Computed values

crystal & symmetry & case & theory & remark & result & experiment \\
\hline
HfMn2P2 & I4/mmm & (100) surface, 3.8 Å film & HSE06 hybrid DFT & - & vacuum work function 4.46 eV & - \\
Ga₂AlN₃ & C222₁, orthorhombic & neutral hydrogen interstitial, 48-atom supercell, referenced to the pure elements & OFR2 & doubtful: it includes the strain energy of another functional's geometry & formation energy E_f 3.18 eV & - \\
Mg₃IrGa₃Ge₂ (101̄0) & P6̄2m, hexagonal & film 5.9 angstroms in thickness & DFT (PBEsol) & - & surface energy γ 0.93 J m-2 & - \\
Zr8Bi & I4/mmm & - & r2SCAN+SOC & - & near-Fermi-level density of states (DOS, window half-width ≈ 0.2 eV) 1.072 states/eV per atom & - \\
ScSe₂ (0 0 1) & C2/m, monoclinic & film 20.9 angstroms in thickness & r2SCAN+rVV10 & - & surface energy γ 0.54 J m-2 & - \\
ordered Zr₀.₆₂₅Ti₀.₃₇₅N & P2/m, monoclinic & - & DFT (PBEsol) & - & near-Fermi-level density of states (DOS, window half-width ≈ 0.4 eV) 0.368 states/eV per atom & - \\
YTlGeBr₆ (112̄0) & P312, trigonal & film 3.6 angstroms in thickness & r2SCAN meta-GGA & doubtful: the cell's symmetry or starting geometry may have kept it from a lower structure & surface energy γ 0.19 J m-2 & - \\
BeO & P63/m & neutral H interstitial, 36-atom cell & DFT (PBEsol) & - & M_tot per cell 1 μB; maximum atom-resolved spin moment 0.351 μB & - \\
Ca6SeTeS4 & C2 & - & r2SCAN meta-GGA & - & transverse sound velocity vt of the polycrystalline aggregate 3.451 km/s; Debye temperature (elastic) 387.6 K & - \\
AgAlGeSe₄ & I4̄, tetragonal & - & HSE06 hybrid DFT & - & calculated largest Eg near the Fermi energy 2.404 eV; calculated gap between the highest occupied and lowest unoccupied levels 2.404 eV & AgAlGeSe4 (phase not stated): band gap 2.02 eV \\
Ba2Ga3Si & Fmmm & Cu substituting for Si, 1 in 4 & GAM & - & near-Fermi-level density of states (DOS, window half-width ≈ 0.4 eV) 0.662 states/eV per atom & - \\
Ca₃MnGa₃Ge₂ & - & slab model of the (101̄0) surface, ~12 Å thick, indexed on the ordered crystal's axes, outermost Ca replaced by Sr & PBEsol+DMFT & - & maximum long-time d-shell magnetic moment in the paramagnetic phase 3.253 μB; largest instantaneous d-shell magnetic moment 3.426 μB & - \\
CaCo₆As₄ & P6̄m2, hexagonal & substitutional rhodium on the cobalt site (11-fold site), 1 of 18 replaced & r2SCAN meta-GGA & - & energy of substitution -0.70 eV & - \\
ZrSn₂Se₆ & P3̄1m, trigonal & 2D form, 1-layer slab & HSE06+D3 & - & calculated direct gap Eg,dir 1.381 eV & - \\
NbW2S4Te2 & Cm & sheet, 2 layers & HSEsol & - & calculated band-gap energy 0.00 eV & - \\
CdZn3S3Te & P3m1 & neutral Zn vacancy (site 4 of 6), 48-atom cell & DFT (PBEsol) & doubtful: the moment doesn't fit the electron count, so bands are partly filled on this k-mesh & M_tot per cell 0.500 μB; maximum atom-resolved spin moment 0.109 μB & - \\
LiCuAl2Se4 & I-42m & - & SCAN+rVV10 & - & conduction-band effective mass 0.21 m₀ & - \\
Y₈RuCu₂ (1 1 0) & C2/m, monoclinic & film 9.6 angstroms in thickness & r2SCAN+D3(BJ)-ATM & - & near-Fermi-level density of states (DOS, window half-width ≈ 0.2 eV) 1.115 states/eV per atom & - \\
SrAg₂Al₃ & P6/mmm, hexagonal & substitutional gold on the silver site, 1 of 12 replaced & OFR2 & doubtful: it includes the strain energy of another functional's geometry & energy of substitution -0.81 eV & - \\
Ni₆BSn₂ & Fm3̄m, cubic & - & DFT (PBEsol) & - & near-Fermi-level density of states (DOS, window half-width ≈ 0.4 eV) 0.591 states/eV per atom & - \\
SrMg₅ & P4/mmm, tetragonal & neutral magnesium vacancy (site 2 of 3), 54-atom host supercell, Mg-rich regime & BLYP & doubtful: it includes the strain energy of another functional's geometry & formation energy E_f 0.27 eV & - \\
Y₂MnAsO₈ & I4̄m2, tetragonal & - & r2SCAN+rVV10 & - & directionally averaged hole effective mass (harmonic mean) 3.740 m₀; maximum atom-resolved spin moment 1.518 μB & - \\
CuMn₂InSe₄ & I4̄2m, tetragonal & neutral copper-on-selenium antisite, 32-atom supercell, referenced to the pure elements & PET-OMat-S (machine-learned potential) & doubtful & formation energy E_f 2.97 eV & - \\
ordered Mg₀.₂₅Cd₀.₇₅Se & P3m1, trigonal & neutral cadmium vacancy (site 2 of 3), 32-atom host supercell & DD-RSH-CAM & doubtful: the moment doesn't fit the electron count, so bands are partly filled on this k-mesh & calculated largest Eg near the Fermi energy 1.738 eV; calculated gap between the highest occupied and lowest unoccupied levels 0.000 eV; M_tot per cell 1 μB; maximum atom-resolved spin moment 0.451 μB & - \\
Ru₂Rh₂NiAl₅ & - & slab model of the (110) surface, thickness ≈ 8 Å, Pt substituted for the outermost Ru & HSE06 hybrid DFT & doubtful & near-Fermi-level density of states (DOS, window half-width ≈ 0.2 eV) 0.269 states/eV per atom & - \\
ZrTi₂Ru₃ (1 1 0) & P4/mmm, tetragonal & film 4.4 angstroms in thickness & DFT (PBEsol) & - & near-Fermi-level density of states (DOS, window half-width ≈ 0.2 eV) 0.816 states/eV per atom & - \\
TaMoN (0 1 0) & Cm, monoclinic & film 7.3 angstroms in thickness & DFT (PBEsol) & - & near-Fermi-level density of states (DOS, window half-width ≈ 0.2 eV) 0.634 states/eV per atom & - \\
La5Ir2O12 & C2/m & Ru substituting for Ir, 1 in 4 & r2SCAN+rVV10 & - & near-Fermi-level density of states (DOS, window half-width ≈ 0.4 eV) 0.174 states/eV per atom; spin polarization ratio near the Fermi energy -18.86 %; M_tot per cell 0.991 μB; maximum atom-resolved spin moment 1.164 μB & - \\
RhPb2 & I4/mcm & - & rev-vdW-DF2 & - & calculated band-gap energy 0.00 eV & band gap 0 eV (C16, a metal, no gap) \\
Zn6S5Te & R3 & P substituting for S (site 3 of 3), 1 in 20 & HSE12s & doubtful & M_tot per cell 1 μB & - \\
Ge2As2Te5 & P-3m1 & Bi substituting for As, 1 in 8 & HSE06 hybrid DFT & - & calculated largest Eg near the Fermi energy 0.534 eV; calculated gap between the highest occupied and lowest unoccupied levels 0.534 eV & - \\
Fr₂TlAlF₆ & Fm3̄m, cubic & - & r2SCAN meta-GGA & - & heat of formation -3.18 eV atom⁻¹ & - \\